LC-ωPBE predicts that rhombohedral BiFeO3 (R3c) has a computed energy gap of 8.6 eV.
PBEsol+DMFT predicts that LaY2Co2B2O3 (I4/mmm) (+1% biaxial strain in the (001) plane, other dimensions held) has a computed energy gap of 0.0 eV.
DFT (PBEsol) predicts that WCo2Cu (I4/mmm, no. 139) has a computed energy gap of 0.0 eV.
DFT (PBEsol) predicts that TiCu3Al8 (C222) (at 6 GPa) has a computed energy gap of 0.0 eV.